Simulation summary

crystal, symmetry, system, theory, remark, result, measured
Ag2MgSiSe4, I-42m, -, DD-RSH-CAM, -, calculated band gap energy E_g from DD-RSH-CAM 2.34 eV, -
RbLiTiF₆, "P2₁/c, No. 14", -, r2SCAN, -, modulus of rigidity (G) 12 GPa; Young modulus 32 GPa, -
TbMgPd, "P6̄2m, No. 189", (101̄0) face, r2SCAN, -, γ_surf 1.13 J/m2, -
In₃GaO₆, "R3̄, No. 148", -, HSE06, -, calculated minimum direct band gap 3.07 eV, -
CsRe₃O₆F₁₀, "P1̄, No. 2", -, r2SCAN, -, bulk modulus B_0 10 GPa, -
K2NiF4-type CaNdAlO₄, "I4mm, No. 107", -, r2SCAN+U, 4f moments left out, total magnetic moment per atom 0.00 Bohr magnetons per atom, -
FeCo, R-3m, -, r2SCAN, -, calculated band-gap energy 0.00 eV, "FeCo (phase not stated): band gap 0 eV (metallic, no gap)"
D019 Fe3Ge, P63/mmc, -, "r2SCAN, from the optical spectrum", -, ħω_p (Drude) 4.96 eV, -